Calculations on a metal with a share of the trapped electrons at an O vacancy holding one H (charge -1; with two electrons trapped on metals) in indium gallium oxide (amorphous, 1 In per 2 Ga) with r²SCAN (remark: such values missed their lab check; a learned potential made the glass; some sites aren't minima in HSE06; some sites include a lasting rearrangement of the glass; most sites are probably less stable than at charge +1) yield a magnitude of the ⁷¹Ga quadrupole coupling constant C_Q, averaged over 17 sites where the metal is Ga of 22.9 MHz, a smallest magnitude of the ⁷¹Ga quadrupole coupling constant C_Q over 17 sites where the metal is Ga of 11.8 MHz, a maximum absolute ⁷¹Ga quadrupolar coupling constant C_Q among 17 sites where that atom is Ga of 43.7 MHz and a standard deviation (1σ) of the magnitude of the ⁷¹Ga quadrupolar coupling constant C_Q over 17 sites where that atom is Ga of 9.6 MHz. With r²SCAN+rVV10 with HSE06 band edges, we obtain for the point defect P_As in cubic Al₄Sb₃As (P4̄3m) (an ordered alloy, in the growth that favours it most, with chemical potentials relative to the elements of -0.98 eV for P and -0.74 eV for As) (remark: not checked against measurements) a formation energy E_f of the defect with charge 0 for a Fermi level at the top of the valence band of 0.20 eV and an E_form (EF at midgap) of 0.20 eV. Calculations on an O atom (bonded to 1 Ga and 3 Zn; 2.44 Å from the defect) at an O vacancy with one H 2.4 Å away (charge -1; as H on metal; the missing O was bonded to 3 In and 1 Ga; the metals nearest to the vacant site are Ga at 1.4 Å, In at 1.9 Å, In at 2.1 Å, In at 2.5 Å and Ga at 3.4 Å) in amorphous-phase InGaZnO₄ with LAK on r²SCAN geometries (remark: such values missed their lab check; a learned potential made the glass; it may ionize in a larger cell; metals trap two of the electrons, and in HSE06 such forms are almost never as stable as charge +1) yield a ¹⁷O quadrupolar coupling constant C_Q of -3.15 MHz. With HSE06, we obtain for the (F_O–S_O) defect complex in baddeleyite-type hafnia (charge 0, spin 1/2, on the O site with 3 Hf at a mean 2.08 Å and the O site with 3 Hf at a mean 2.08 Å, about C1 symmetry, nucleus: Hf with 7 O at 2.04 to 2.27 Å, 5.61 Å from the atom with the most spin) (remark: hardly checked against measurements for such a metal; this charge is never the stable one; the orbital term is left out, and may be large; the isotropic part lacks core polarization) an isotropic hyperfine coupling constant of ¹⁷⁷Hf of 10.0 MHz and a ¹⁷⁷Hf dipolar HFC A_dip (A∥ = A_iso + 2A_dip) of -0.27 MHz. Calculations on the aqueous half-reaction [Ir(NH3)4(H2O)2]⁴⁺ + e⁻ ⇌ [Ir(NH3)4(H2O)2]³⁺ with r²SCAN-D4/SMD//B3LYP-D4 with 12 explicit outer waters (remark: the method's mean absolute error on like measurements is 0.30 V; a structure keeps a stray imaginary mode; a species often fell apart among outer waters) yield a standard reduction potential on the SHE scale of 1.68 V. Calculations on Cl trapped at a vacancy of Al in TiAlN2 (I41/amd) with PBEsol on rescaled r²SCAN geometries (remark: not checked against measurements; the small cell strains the interstitial, raising its energy; the lone vacancy reconstructs, with one Ti atom moved from its own site to a site of Al) yield a log10 of the vacancy-to-host-atom ratio at which half of the chlorine is trapped at 100 °C of -22.8, a log10 of the vacancy-to-host-atom ratio at which half of the chlorine is trapped at 400 °C of -12.5 and a log10 of the vacancy-to-host-atom ratio at which half of the chlorine is trapped at 800 °C of -7.6. Calculations on interstitial F in Ti5Si3 (P63/mcm) (most stable site, F next to 6 Ti) with r²SCAN yield a Bader charge on F of -0.87 e and a fluorine atomic volume V from Bader partitioning of 10.0 Å³. Calculations on one NO molecule in vitreous As₂Se₃ (at one cell's bottleneck, centred 2.6 Å from the nearest atom of the undisturbed glass, closest contact N to As 2.49 Å, at the transition state) with r²SCAN+rVV10 (remark: a learned potential made the glass; the search can miss sites where the gas takes an electron or reacts; the gas only turns or shifts at the saddle; the barrier is only a lower bound for its path) yield an atoms-in-molecules (AIM) net molecular charge of -0.29 e, a spin moment on the molecule normalized to the free-molecule value of 0.89, a bond length r of the molecule of 1.184 Å, a largest shift in position of a host atom of 1.14 Å and a glass strain energy of 0.41 eV. Calculations on adsorbed Rh(CH₂CHCH₂)₃ on Rh(111) with preadsorbed I at 3.8 atoms/nm² (1.57 nm² cell) with rev-vdW-DF2 (remark: this method missed its lab check on clean surfaces) yield a ΔE_ads (negative for stable adsorption) of -1.10 eV. With r²SCAN, we obtain for an O atom (bonded to 2 In and 1 Ga; 3.20 Å from the defect) at interstitial H (charge +1; as a hydroxyl; nearest metals In at 2.5 Å, In at 2.7 Å, In at 2.7 Å, In at 2.8 Å and In at 2.9 Å) in indium gallium oxide (amorphous, 2 In per 1 Ga) (remark: such values missed their lab check; a learned potential made the glass) a ¹⁷O quadrupolar coupling constant C_Q of 4.42 MHz and an EFG asymmetry parameter η of 0.61. With r²SCAN, we obtain for the point defect C_O in HZO (Pc) (on the O site with 2 Hf + 2 Zr neighbours at a mean 2.19 Å, net spin 1 μB at charge -1 and 0 μB at charge -2) (remark: one charge is never the lowest (negative U); the host also self-traps holes; such values missed their lab check) an emission bandwidth at 0 K for hole capture by a center of charge -2 of 0.48 eV. Calculations on a polar Pca2_1 Hf₀.₅Zr₀.₅O₂(001) slab between the Ta faces of two TaN(111) electrodes shorted together (8 cation planes thick, ordered alloy, rock-salt TaN strained to fit the film, abrupt single-domain model, polarization counted from cubic fluorite, with 1 O removed for each outermost cation at its top interface, polarized away from the top interface) with r²SCAN+rVV10 (remark: the same calculation in HSE06 missed its lab check) yield an electron SBH at the interface on the tail side of the polarization vector of 1.53 eV, an n-type SBH (polarization into the interface) of 1.85 eV, a hole Schottky barrier height with polarization pointing away from the interface of 3.09 eV and a p-type Schottky barrier with polarisation pointing towards the interface of 2.77 eV. With BEEF-vdW on rev-vdW-DF2 geometries, we obtain for an ordered monolayer of the carboxylic acid C11H5F17O2 (R-COOH → RCOO* + ½ H2, R = 1H,1H,2H,2H-perfluorodecyl) on pristine (0001) facet of Co (3.81 molecules per nm², 2 per cell) (remark: this kind of calculation missed its lab check; such changes were mostly too negative) a change in work function after coating (Δφ) of 0.87 eV. Calculations on Al interface diffusion at the Mo(110) ∥ TaN(0001) CSL interface (WC-type TaN, Ta termination) (matched at 15:14 surface cells, rotated by 0.4°, TaN strained by 1.4% and -0.7%) with RPBE (remark: the same calculation in r2SCAN missed its lab check; an idealized interface) yield an Ea along [1̄11], with any defect formation energy included of 4.26 eV, an Ea along [11̄2], with any defect formation energy included of 3.95 eV, an activation energy in the easiest direction minus the bulk value of -0.04 eV and a Qgb,min − Q_bulk + E_seg of -0.18 eV. Calculations on the aqueous cleavage of the Si-C bond of SiF3-CH2SiH3 (a cluster model of SiC or SiCO) by HF with H3O⁺ (3 further explicit waters, etchant at 1 mol/L, its parts already together, associative path) with LC-ωPBE-D3(BJ)/SMD//B3LYP-D4 (remark: this method missed its lab check) yield an overall free-energy barrier ΔG‡ (25 °C, largest climb from the reactants or any earlier minimum) of 153.6 kJ mol⁻¹ and a decadic logarithm of the Eyring–Polanyi rate per bond in s⁻¹ at 25 °C with the pre-formed etchant complex at 1 mol dm⁻³ of -14.1. With r²SCAN, we obtain for an H atom (neighbours Ga at 1.62 Å (which has 3 O), Zn at 1.72 Å (3 O); nearest O at 2.64 and 2.65 Å) at an O vacancy holding two H (charge +2; as one H on metal and a hydroxyl; the missing O was bonded to 1 Ga and 3 Zn; nearest metals Ga at 1.6 Å, Zn at 2.1 Å, Zn at 2.1 Å, Zn at 2.6 Å and In at 3.4 Å) in amorphous In-Ga-Zn-O (In:Ga:Zn = 1:3:6) (remark: such values missed their lab check, which had only other elements; a learned potential made the glass) a C_Q (e²qQ/h) of ²H of 0.071 MHz and an EFG asymmetry parameter η of 0.37. Calculations on platinum thermal ALD on Pt(111), precursor PtF₆, second reactant CH₃CH₂I, third reactant H₂ (doses: 10 Pa for 2 s then 100 Pa for 10 s then 100 Pa for 10 s, with 5 s purges) with a mean-field microkinetic model on r²SCAN+rVV10//rev-vdW-DF2 (worse than guessing on published processes) (remark: this model missed its lab check; near this end, the outcome rests on a by-product's vapour pressure, which is very unsure) yield an atomic layer deposition window, upper temperature (scanned 50–400 °C) of 225 °C. Calculations on vacancy-assisted diffusion of substitutional vanadium on Ti sites in tetragonal Ti₂CN (I4₁/amd) (an ordered alloy) with optB86b-vdW on r²SCAN geometries (remark: not checked against measurements) yield a binding energy of the solute–vacancy pair (positive values mean binding) of 0.17 eV. Calculations on an O atom (bonded to 1 Ga and 3 Zn; 3.94 Å from the defect) at interstitial H (charge +1; as a hydroxyl; nearest metals Zn at 2.2 Å, Ga at 2.5 Å, Zn at 2.5 Å, Zn at 2.9 Å and Ga at 3.0 Å) in gallium zinc oxide (amorphous, 1 Ga per 2 Zn) with HSE06 on r²SCAN geometries (remark: such values missed their lab check; a learned potential made the glass; the sign means little, as η is near 1) yield a ¹⁷O quadrupolar coupling constant C_Q of -2.54 MHz. With HISS, we obtain for the (Sc_Al–V_Al) defect complex in aluminum nitride (net spin 2 μB at charge -1 and 1 μB at charge -2) (remark: such values missed their lab check) a relaxation energy in charge state -1, from the equilibrium geometry of charge state -2 of 0.89 eV, a SHR in charge state -1, from the geometry of charge state -2 of 14, an effective phonon energy ħΩ in charge state -1, along the -1/-2 configuration coordinate of 58 meV, a relaxation energy in charge state -2, from the equilibrium geometry of charge state -1 of 0.91 eV, a SHR in charge state -2, from the geometry of charge state -1 of 13 and an effective phonon energy ħΩ in charge state -2, along the -1/-2 configuration coordinate of 61 meV. Calculations on the point defect Zn_Ge in tetragonal germania (charge +1, spin 3/2, about C2h symmetry, nucleus: Ge with 6 O at 1.82 to 1.93 Å, 1.93 Å from the atom with the most spin, mean of 2 alike) with r²SCAN on HSE06 geometries (remark: the isotropic part lacks core polarization) yield an isotropic ⁷³Ge hyperfine constant of 5.00 MHz and a ⁷³Ge anisotropic hf coupling A_aniso (A∥ = A_iso + 2A_aniso) of -0.08 MHz. Calculations on HF adsorbed on Si-terminated Mo3Si(110) precovered with 8.9 F per nm² (1.35 nm² cell) with rev-vdW-DF2 (remark: the surface itself rearranges) yield a q_Bader(ads) of 0.02 e, a ΔΦ (after minus before adsorption) of -0.20 eV and a highest adsorbate normal-mode frequency (harmonic approximation) of 2926 1/cm. With LAK on r²SCAN geometries, we obtain for an O atom (bonded to 2 In and 2 Zn; 3.83 Å from the defect) at interstitial H (charge -1; as a hydroxyl; nearest metals Zn at 2.7 Å, In at 2.7 Å, Zn at 2.8 Å, Zn at 3.1 Å and Zn at 3.1 Å) in indium zinc oxide (amorphous, 1 In per 2 Zn) (remark: such values missed their lab check; a learned potential made the glass; it may ionize in a larger cell; metals trap two of the electrons, and in HSE06 such forms are almost never as stable as charge +1; includes a lasting rearrangement of the glass) a ¹⁷O quadrupolar coupling constant C_Q of 2.77 MHz. Calculations on H in place of one Al atom in the top plane of the Al-terminated γ-TiAl(110) surface (indices of the four-atom cell, H sits at the side of the vacancy, whose formation is included) with r²SCAN+rVV10 on rescaled rev-vdW-DF2 geometries (remark: the same calculation in rev-vdW-DF2 missed its lab check on pure metals; the slab may have a lower magnetic state) yield a substitutional formation energy of H on the Al site relative to ½ H₂(g) and bulk Al of 0.77 eV and a segregation energy relative to the equivalent site 5.5 Å below the surface (negative if this site is favored) of -1.46 eV.